Task: estimate the HSE06 result for the (001) facet of HfTiO4 (hafnium titanate) in C2/m (12.9-Å-thick slab).
Answer: theoretical bandgap energy 4.81 eV
When HfTiO4 (orthorhombic, Pbcn) is measured, the optical gap is 3.42 eV (film, as deposited, indirect allowed transition, XPS Hf:Ti 0.48:0.52, optical absorption).

Q: What does r2SCAN give for the beta-NaFeO2-type magnesium silicon nitride(100) surface (13.3-Å-thick slab)?
A: The theoretical bandgap energy is 2.63 eV.
Experimentally, bulk MgSiN2 (Pna21) has a band gap of 5.6 eV (X-ray emission and absorption).

Q: What does PW91 give for Ti3F6Br2Cl4 in C2/m?
A: The theoretical bandgap energy is 0.86 eV.

Task: estimate the LDA result for a thin (100)-oriented layer of In (indium) (t ≈ 8 Å, outermost In atoms replaced with Sn).
Answer: theoretical bandgap energy 0.00 eV

Task: estimate the PBE result for LuYO3 in R32.
Answer: theoretical bandgap energy 4.29 eV

Task: estimate the PBEsol result for the AgY2KO4(010) surface in C2/m (3.4-Å-thick slab).
Answer: theoretical bandgap energy 2.15 eV

Q: What does HSE06@PBE give for alpha-cristobalite silica in P4_12_12?
A: The theoretical bandgap energy is 7.33 eV.
Experimentally, SiO2 (amorphous, fused silica) has a band gap of 9.0 eV (298 K).

Task: estimate the HSE06 result for the GeSiO4(001) surface in P-42_1m (16.7-Å-thick slab).
Answer: theoretical bandgap energy 2.76 eV

Task: estimate the HSE06 result for the zinc-blende cadmium sulphide(110) surface in F-43m (8.2-Å-thick slab).
Answer: theoretical bandgap energy 2.75 eV
In experiments on bulk CdS (sphalerite, F-43m), the band gap is 2.42 eV (298 K).

Task: estimate the r2SCAN result for BaSb2O6 (barium antimonate) in P-31m.
Answer: theoretical bandgap energy 3.79 eV

Q: What does HSE06@PBE give for a nanosheet of GaInSeTe in R3m (2 layers thick)?
A: The theoretical bandgap energy is 0.87 eV.

Q: What does HSE06@PBE give for Mo6Li2P3Cl3 in Pm?
A: The theoretical bandgap energy is 0.24 eV.

Q: What does PBE+D3(BJ) give for Sb4Se5S in Pmn2_1?
A: The theoretical bandgap energy is 0.81 eV.

Task: estimate the MS2 result for the Si3GeC2(010) surface in Cc (15.2-Å-thick slab).
Answer: theoretical bandgap energy 0.00 eV

Task: estimate the HSE06 result for a nanosheet of Bi2Sb2Te5Se in Cm (2 layers thick).
Answer: theoretical bandgap energy 0.71 eV

Task: estimate the HSE03 result for ThSiO4 in I41/amd.
Answer: theoretical bandgap energy 6.65 eV

Task: estimate the HSE06@PBE result for the (010) surface of GaAl4P4As in Cm (5.9 Å film).
Answer: theoretical bandgap energy 1.15 eV

Task: estimate the vdW-DF-C09 result for the (11-20) facet of nickeline (nickel arsenide) in P6_3/mmc (5.4-Å-thick slab).
Answer: theoretical bandgap energy 0.00 eV
When bulk NiAs (niccolite, P63/mmc) is measured, the band gap is 0 eV (metallic, no gap).

Task: estimate the GW (G0W0 from PBE) result for NaCl-type barium sulfide.
Answer: theoretical bandgap energy 3.43 eV
Experimentally, it has a band gap of 3.78 eV (rock salt, indirect).

Q: What does PBE give for a thin (001)-oriented layer of Cu4Pt (slab thickness ca. 13 Å, Miller indices {110} in the underlying cubic lattice, Ni substitution at the outermost Cu positions)?
A: The theoretical bandgap energy is 0.00 eV.

Task: estimate the LDA result for Cr3Ag3Se2STe3 in Cm.
Answer: theoretical bandgap energy 0.00 eV

Q: What does HSE06@PBE give for the AlGa2P2As(11-20) surface in P3m1 (7.8-Å-thick slab)?
A: The theoretical bandgap energy is 1.80 eV.

Task: estimate the HSE06 result for Sn2Pb3Se4S in Cm.
Answer: theoretical bandgap energy 0.53 eV

Task: estimate the HSE06@PBE result for the (100) surface of Ga2AlAs3 in Imm2 (6.1 Å film).
Answer: theoretical bandgap energy 0.95 eV